Computed values

N atom in an interstitial site at the Σ5 (210) symmetric tilt grain boundary with tilt axis [001] in fluorite NiSi2, one solute atom per 1.30 nm² by PBEsol (remark: not checked against measurements; the cut leaves faces that lie above the crystal's plain ones) => effect of solute on work of separation, per solute atom, Rice-Wang (positive = cohesion-enhancing, negative = embrittling), ground-state solute site on either fracture surface -0.22 eV
N at the [-111] Σ13 (431) symmetric tilt grain boundary in fcc Cu, one solute atom per 0.98 nm² by r²SCAN (remark: only its sign was checked against measurements) => effect of solute on work of separation, per solute atom, Rice-Wang (positive = cohesion-enhancing, negative = embrittling), ground-state solute site on either fracture surface -0.26 eV, change in ideal work of separation per area, solute in its most stable free-surface site on either side -0.04 J/m²
S substituting for Ni at the (101) twin boundary in MnP-type NiSi, one solute atom per 1.01 nm² by RPBE (remark: not checked against measurements; the fracture surfaces are metastable) => free-surface minus interface segregation energy per solute atom (Rice-Wang, negative = embrittling), with the solute at its as-cleaved surface site -2.30 eV
interstitial H at the coincidence interface of Si-terminated CoSi2(111) with two sheets of graphene, one solute atom per 1.10 nm², matched at 3:7 surface cells, rotated by 10.9°, graphene strained by 0.1% and 0.1% by r2SCAN+rVV10 (remark: the same calculation in r2SCAN missed its lab check; an idealized interface, with no sites tried inside the graphene) => free-surface minus interface segregation energy per solute atom (Rice-Wang, negative = embrittling), with the solute on the CoSi2 fracture surface 0.01 eV, segregation-induced change in W_sep per unit area (solute staying on the CoSi2 fracture surface) 0.00 J/m²
interstitial B at the Σ3 (112)[1-10] symmetric tilt grain boundary in L12 Al3Sc, one solute atom per 1.64 nm² by PBEsol (remark: not checked against measurements; the cut leaves faces that lie above the crystal's plain ones) => free-surface minus interface segregation energy per solute atom (Rice-Wang, negative = embrittling), with the solute at its as-cleaved surface site 0.33 eV
Ge in the Mo Σ17 (530)[001] symmetric tilt GB (bcc), one solute atom per 0.87 nm² by r²SCAN (remark: only its sign was checked against measurements) => free-surface minus interface segregation energy per solute atom (Rice-Wang, negative = embrittling), with the solute at its as-cleaved surface site -1.46 eV, change in the Griffith work of interfacial separation due to the solute (solute left at the site where cleavage finds it) -0.27 J/m²
interstitial H at the (101)[010] symmetric tilt grain boundary in θ-CuAl2, one solute atom per 0.92 nm² by PBEsol (remark: not checked against measurements; a lower structure of the clean boundary exists) => free-surface minus interface segregation energy per solute atom (Rice-Wang, negative = embrittling), with the solute at its as-cleaved surface site -0.15 eV
Ti segregated to the coincidence interface between Mo(110) and TiN(001), one solute atom per 0.84 nm², matched at 12:10 surface cells, rotated by 26.2°, TiN strained by -1.9% and -4.1% by PBEsol (remark: the same calculation in r2SCAN missed its lab check; an idealized interface, with no sites tried inside the TiN; the fracture surfaces are metastable) => free-surface minus interface segregation energy per solute atom (Rice-Wang, negative = embrittling), with the solute on the TiN fracture surface 3.62 eV
tantalum impurity at the (11-24)[1-100] symmetric tilt boundary in hexagonal close-packed ruthenium, one solute atom per 0.65 nm² by r²SCAN (remark: only its sign was checked against measurements; the host has moments that may be an artifact) => effect of solute on work of separation, per solute atom, Rice-Wang (positive = cohesion-enhancing, negative = embrittling), ground-state solute site on either fracture surface 0.00 eV, change in ideal work of separation per area, solute in its most stable free-surface site on either side 0.00 J/m²
N at the Σ3 (112)[1-10] symmetric tilt grain boundary of bcc W, one solute atom per 0.74 nm² by r²SCAN (remark: only its sign was checked against measurements) => effect of solute on work of separation, per solute atom, Rice-Wang (positive = cohesion-enhancing, negative = embrittling), ground-state solute site on either fracture surface -1.21 eV, change in ideal work of separation per area, solute in its most stable free-surface site on either side -0.26 J/m²
P-doped Σ9 (221)[1-10] symmetric tilt grain boundary of fcc Ir, one solute atom per 0.89 nm² by r²SCAN (remark: only its sign was checked against measurements) => free-surface minus interface segregation energy per solute atom (Rice-Wang, negative = embrittling), with the solute at its as-cleaved surface site -1.43 eV, change in the Griffith work of interfacial separation due to the solute (solute left at the site where cleavage finds it) -0.26 J/m²
substitutional Mn on Ni sites at the NiAl(110)/O-terminated α-quartz SiO2(0001) coincidence interface, one solute atom per 1.74 nm², matched at 15:8 surface cells, rotated by 30°, SiO2 strained by 2.9% and 0.8% by r²SCAN (remark: this method missed its lab check; an idealized interface, with no sites tried inside the SiO2; the partner has distorted; the conductor would break within itself first; the fracture surfaces are metastable; the bare oxygen-rich face may have a lower form) => free-surface minus interface segregation energy per solute atom (Rice-Wang, negative = embrittling), with the solute on the NiAl fracture surface -0.48 eV, segregation-induced change in W_sep per unit area (solute staying on the NiAl fracture surface) -0.04 J/m²
S_Si substitutional defect at the coincidence interface formed by the Si-terminated (111) surfaces of NiSi2 and zinc-blende SiC, one solute atom per 1.13 nm², matched at 9:13 surface cells, rotated by 13.9°, SiC strained by 2.9% and 2.9% by r²SCAN (remark: this method missed its lab check; an idealized interface, with no sites tried inside the SiC; the conductor would break within itself first) => free-surface minus interface segregation energy per solute atom (Rice-Wang, negative = embrittling), with the solute on the NiSi2 fracture surface -0.28 eV, segregation-induced change in W_sep per unit area (solute staying on the NiSi2 fracture surface) -0.04 J/m²
H at the Mo/SiO2 coincidence phase boundary, (110) plane of Mo against the O-terminated (0001) plane of α-quartz SiO2, one solute atom per 1.19 nm², matched at 17:6 surface cells, rotated by 4.7°, SiO2 strained by -0.9% and -4.3% by r²SCAN (remark: this method missed its lab check; an idealized interface, with no sites tried inside the SiO2; the partner has distorted; the conductor would break within itself first; the fracture surfaces are metastable; the bare oxygen-rich face may have a lower form) => free-surface minus interface segregation energy per solute atom (Rice-Wang, negative = embrittling), with the solute on the Mo fracture surface -0.45 eV, segregation-induced change in ideal work of fracture per unit area, solute ending up on the Mo fracture surface -0.06 J/m²
interstitial O at the metastable form of the coincidence interface of Si-terminated NiSi2(111) with N-terminated TiN(111), one solute atom per 0.88 nm², matched at 7:12 surface cells, rotated by 10.9°, TiN strained by -2.8% and -2.8% by RPBE (remark: the same calculation in r2SCAN missed its lab check; an idealized interface, with no sites tried inside the TiN; the clean interface may be only metastable; a lower, rearranged form isn't counted; the fracture surfaces are metastable; a lower, rearranged form on a fracture surface isn't counted; the conductor would break within itself first) => free-surface minus interface segregation energy per solute atom (Rice-Wang, negative = embrittling), with the solute on the NiSi2 fracture surface -0.61 eV
RhAl (CsCl prototype), Σ3 (112)[1-10] symmetric tilt grain boundary, Si on Rh site, one solute atom per 0.87 nm² by PBEsol (remark: not checked against measurements) => effect of solute on work of separation, per solute atom, Rice-Wang (positive = cohesion-enhancing, negative = embrittling), ground-state solute site on either fracture surface -2.31 eV